Task: estimate the r2SCAN result for ZrSiO4 (P21/c).
Answer: m_e* 1.03 m₀

Task: estimate the r2SCAN result for monoclinic Mg3CdZn2O6 (Pm, #6).
Answer: m_e* 0.27 m₀

Task: estimate the PBE+D3 result for InGaAlAs3 (Cm) (remark: doubtful: the gap is so narrow that the bands may be inverted).
Answer: m_e* 0.03 m₀

Task: estimate the PBEsol+D3(BJ) result for Ga2Al2AsP3 (Fmm2) (+1% uniaxial strain along [010]).
Answer: m_e* 0.18 m₀

Task: estimate the GFN1-xTB (tight binding) result for monoclinic HfTi3O8 (C2/m, #12) (+0.8% uniaxial deformation along [001]) (remark: doubtful).
Answer: m_e* 1.31 m₀

Task: estimate the PBEsol result for orthorhombic RbNa5S6 (Amm2, #38).
Answer: m_e* 0.34 m₀

Task: estimate the PBEsol result for trigonal Mg4SnSiO8 (P3m1, #156).
Answer: m_e* 0.41 m₀

Task: estimate the PBEsol result for rhombohedral Li2NbBiO6 (R3, #146) ((0001) in-plane biaxial strain of +1.5%).
Answer: m_e* 0.64 m₀

Q: What does r2SCAN give for monoclinic Zn2SnGeO6 (C2/m, #12)?
A: The m_e* is 0.25 m₀.

Q: What does RPBE give for CdHfO3 (Cm)?
A: The m_e* is 0.35 m₀.

Task: estimate the GFN1-xTB (tight binding) result for W4S3Se5 (P3m1).
Answer: m_e* 0.77 m₀

Q: What does GFN1-xTB (tight binding) give for monoclinic GeSi2N4 (P21/m, #11)?
A: The m_e* is 0.98 m₀.